DFT results

formula & symmetry & method & bandwidth of hyperbolic dispersion [eV] & mean interband ε″ (800–2500 nm) \\
\hline
Nb$_{12}$P$_{7}$ & P$\bar{6}$, hexagonal & DFT-r2SCAN & 0.00 & 55 \\
ReMo$_{4}$V$_{5}$ & P4/mmm, tetragonal & DFT-r2SCAN & 0.00 & 37 \\